First-principles data

tetragonal Au2Ir2Cr3 [I4/mmm, tetragonal] by DFT-PBEsol => total magnetic moment per atom 0.00 μ_B/atom
CaBe2As2 [P-3m1] by r2SCANh => ΔHf -0.78 eV per atom
monoclinic Hf8YCaC3N7 [P2/m, monoclinic] by DFT (r2SCAN) => mean atomic volume 12.3 Å3/atom
cubic Co2ScAs [Fm-3m, cubic] by DFT (r2SCAN) => elastic shear modulus 59 GPa, Young's modulus (Y) 158 GPa